First-principles data

HSE run on Si, substitutional Y, charge 0, spin 1/2, about C1 symmetry, nucleus: Y with 6 Si at 2.70 to 3.31 Å, part of the defect, 2.8 Å from the atom with the most spin (remark: sensitive to the k-mesh; the isotropic part lacks core polarization) finished: ⁸⁹Y Fermi contact coupling a_iso = -0.53 MHz, ⁸⁹Y uniaxial hyperfine constant (A∥ − a_iso)/2 = -6.40 MHz
r2SCAN+rVV10 run on α-cristobalite SiO2(101) with 4.9 F per nm², etch step (*O)SiF3 + CF2(g) → SiF3-CF2-*O (CF2 inserting into the Si-O back bond; once the site has reacted with 2 HF), 1.63 nm² cell (remark: charges from the smooth valence density) finished: AIM atomic charge of the reacting Si at the TS geometry = 3.25 e, AIM atomic charge of the reacting O at the TS geometry = -1.44 e, AIM atomic charge of the reacting C at the TS geometry = 1.18 e
r2SCAN on HSE06 geometries run on monoclinic InGaZnO₄ (P2/m), vacancy–Al defect pair (Va_Zn–Al_Ga), Ga and Zn ordered in rows, charge -1, spin 1/2, about C1 symmetry, nucleus: Ga with 4 O at 1.83 to 1.89 Å, 2.39 Å from the atom with the most spin (remark: this charge is never the stable one) finished: ⁶⁹Ga quadrupole coupling constant = -19.1 MHz, site spin magnetisation (Voronoi-cell integration) = -0.006 electrons
r²SCAN run on 1.3×10²¹ cm⁻³ B-doped SiC (polytype 4H, P63mc, Si-site dopant fraction 2.78%), dopants: neutral and periodic, site: hexagonal, neighbors: 4 C, lattice: undoped r2SCAN, site symmetry: 3m, SOC: off (remark: not checked against measurements; another form is close in energy, and other methods may prefer it) finished: E_VBM − EF of the pure host at equal hole concentration with a homogeneous compensating background charge = 0.196 eV